| compound | space group | system | measured | theory | result |
|---|---|---|---|---|---|
| (010)-oriented monoclinic As3GaIn3P surface | Cm | t_film = 4.2 Å | - | HSE06 | theoretical direct band gap 2.429 eV |
| (001)-oriented orthorhombic Ag2GeK2Se4 surface | Fddd | t_film = 10.7 Å | - | PBEsol | theoretical direct band gap 1.504 eV |
| orthorhombic strontium zinc oxide Sr2Zn3O5 | Immm | - | - | HSE12s | theoretical direct band gap 2.848 eV; directional harmonic mean hole mass ⟨1/mh*⟩⁻¹ 1.241 m_e |
| monoclinic Bi2GaSbTe6 | Pm | isolated sheet, 1L | - | PBEsol | theoretical direct band gap 0.618 eV |
| K2NaSbO4 | I-4 | (100) surface, 9.2 Å film | - | HSE06 | theoretical direct band gap 4.306 eV |
| (11-20)-oriented hexagonal cesium zinc arsenide CsZnAs surface | P-6m2 | t_film = 6.3 Å | - | PBEsol+D3 | theoretical direct band gap 1.165 eV |
| (11-20)-oriented rhombohedral BeCd3S2Te2 surface | R3m | t_film = 4.2 Å | - | HSE06 | theoretical direct band gap 3.161 eV |
| orthorhombic ordered In0.6Ga0.4P | Imm2 | - | - | TASK | theoretical direct band gap 2.021 eV |
| monoclinic zinc molybdate | C2/c | - | ZnMoO4 (wolframite, P2/c): band gap = 3.22 eV | vdW-DF2 | theoretical direct band gap 2.844 eV |
| Ba4N2HBr | R-3m | (11-20) surface, 8.0 Å film | - | PBEsol | theoretical direct band gap 1.137 eV |
| trigonal sodium iridium sulfide NaIrS2 | P-3m1 | - | - | SCAN+rVV10 | theoretical direct band gap 1.622 eV |
| CdS | P42/mnm | (100) surface, 10.6 Å film | bulk CdS (hexagonal, P63mc): band gap = 2.42 eV | GW (G₀W₀@r2SCAN) | theoretical direct band gap 3.136 eV |
| (100)-oriented monoclinic barium thorium silver selenide Ba2ThAg2Se5 surface | C2/m | t_film = 6.3 Å | - | HSE06 | theoretical direct band gap 1.256 eV |
| MgPbSe2 | R3m | (11-20) surface, 12.0 Å film | - | LDA | theoretical direct band gap 1.480 eV |
| (110)-oriented orthorhombic cesium telluride Cs2Te3 surface | Cmc21 | t_film = 20.6 Å | - | HSE06@PBE | theoretical direct band gap 1.324 eV |
| Cu2CdGeS3Se | Cm | (010) surface, 3.9 Å film | - | HSE03 | theoretical direct band gap 2.709 eV |